Simulation summary

TPSS predicts that NaLiO2 (Cm) (remark: doubtful: it includes the strain energy of another functional's geometry) has a LiO–NaO mixing energy (C2/m endmembers as reference) of 6.883 meV/atom.